First-principles data

The removal of one surface atom as SiH3(g) on silicon (111) surface, initially bare with a (2×2) adatom and rest-atom structure, with 15.6 × 10¹⁴ H atoms/cm² adsorbed (1.53 nm² slab cell) was studied in rev-vdW-DF2//r²SCAN+rVV10 (remark: not checked against measurements; a rebuilt layer, which a real surface needn't reach; an upper bound), where its removal energy (at the easiest site found, with any ligands taken from the surface) equals 2.83 eV.